crystal  symmetry  functional  result  experiment
IrMoO6  P2_1/c  r2SCAN  ρ 6.27 g/cc; energy relative to the most stable decomposition products 123 meV atom⁻¹; cohesive energy 5.00 eV atom⁻¹; DOS at the Fermi level 0.15 per eV per atom  -
CdZn3Te4  P-43m  r2SCAN+rVV10  ρ 5.73 g/cc; energy relative to the most stable decomposition products 11 meV atom⁻¹; cohesive energy 2.57 eV atom⁻¹  -
strontium cyanamide (SrCN2)  Pnnm  r2SCAN  ρ 3.25 g/cc; energy relative to the most stable decomposition products -412 meV atom⁻¹; cohesive energy 5.73 eV atom⁻¹  -
titanium pyroarsenate (TiAs2O7)  C2/c  r2SCAN  ρ 4.07 g/cc; energy relative to the most stable decomposition products -47 meV atom⁻¹; cohesive energy 4.92 eV atom⁻¹  -
La12PuIr5O36  P-1  r2SCAN  ρ 7.12 g/cc; energy relative to the most stable decomposition products 22 meV atom⁻¹; cohesive energy 6.09 eV atom⁻¹  -
D019 Co3Pt  -  r2SCAN  ρ 12.87 g/cc; energy relative to the most stable decomposition products -49 meV atom⁻¹; cohesive energy 5.08 eV atom⁻¹; DOS at the Fermi level 0.49 per eV per atom  -
CdSeS  P2_13  r2SCAN+rVV10  ρ 5.46 g/cc; energy relative to the most stable decomposition products 51 meV atom⁻¹; cohesive energy 2.84 eV atom⁻¹  -
cobalt diantimonide (CoSb2)  P2_1/c  r2SCAN  ρ 8.32 g/cc; energy relative to the most stable decomposition products 107 meV atom⁻¹; cohesive energy 3.29 eV atom⁻¹; DOS at the Fermi level 0.37 per eV per atom  CoSb2 (arsenopyrite, P21/c): density = 8.37 g/cm³ (298 K)
Li2Ca2MgSiN4  C2/m  r2SCAN  ρ 2.93 g/cc; cohesive energy 4.34 eV atom⁻¹  -
mercury ferrite (HgFe2O4)  Fd-3m  r2SCAN+rVV10  ρ 7.45 g/cc; energy relative to the most stable decomposition products 96 meV atom⁻¹; cohesive energy 4.41 eV atom⁻¹  -
Ca8Ni15AlO24(O2)8  Pm  r2SCAN+U  ρ 3.78 g/cc; energy relative to the most stable decomposition products 123 meV atom⁻¹  -
Ti2TaMoC4  P63/mmc  r2SCAN  ρ 8.42 g/cc; energy relative to the most stable decomposition products 22 meV atom⁻¹; cohesive energy 7.42 eV atom⁻¹; DOS at the Fermi level 0.26 per eV per atom  -
TlAl3(BO3)4  C2/c  r2SCAN+rVV10  ρ 4.86 g/cc; energy relative to the most stable decomposition products -8 meV atom⁻¹; cohesive energy 6.37 eV atom⁻¹  -
Hf2Ta4Rh5Ir2Sb7  C2  r2SCAN  ρ 11.34 g/cc; energy relative to the most stable decomposition products 9 meV atom⁻¹; cohesive energy 5.88 eV atom⁻¹  -
RbNb2O4  Pmmn  r2SCAN  ρ 5.21 g/cc; cohesive energy 6.14 eV atom⁻¹; DOS at the Fermi level 0.208 per eV per atom  -
KBaBi  P6_3/mmc  r2SCAN+rVV10  ρ 5.33 g/cc; cohesive energy 2.83 eV atom⁻¹  -
Mg9Ni6Ga4O21  P-1  r2SCAN+U  ρ 5.15 g/cc; energy relative to the most stable decomposition products 51 meV atom⁻¹  -
Hf4C3O  Pm-3m  PBEsol  ρ 13.25 g/cc; energy relative to the most stable decomposition products 46 meV atom⁻¹; DOS at the Fermi level 0.22 per eV per atom  -
Ga3AlSb4  P-43m  r2SCAN+rVV10  ρ 5.24 g/cc; energy relative to the most stable decomposition products 2 meV atom⁻¹; cohesive energy 3.21 eV atom⁻¹  -
Bi2ZnO4  P4_2/mbc  r2SCAN+rVV10  ρ 8.22 g/cc; cohesive energy 3.98 eV atom⁻¹  -
ZnBe3Te4  R3m  r2SCAN+rVV10  ρ 5.25 g/cc; energy relative to the most stable decomposition products 22 meV atom⁻¹; cohesive energy 3.38 eV atom⁻¹  -
calcium arsenate (Ca3(AsO4)2)  C2/c  r2SCAN  ρ 4.06 g/cc; energy relative to the most stable decomposition products 11 meV atom⁻¹; cohesive energy 5.16 eV atom⁻¹  Ca3(AsO4)2 (amorphous): density = 3.62 g/cm³ (298 K)
AsTeSe2  P1  r2SCAN+rVV10  ρ 4.58 g/cc; energy relative to the most stable decomposition products 66 meV atom⁻¹; cohesive energy 2.76 eV atom⁻¹  -
Tl2U2O7  Imma  r2SCAN  ρ 8.55 g/cc; energy relative to the most stable decomposition products -43 meV atom⁻¹; cohesive energy 5.85 eV atom⁻¹  -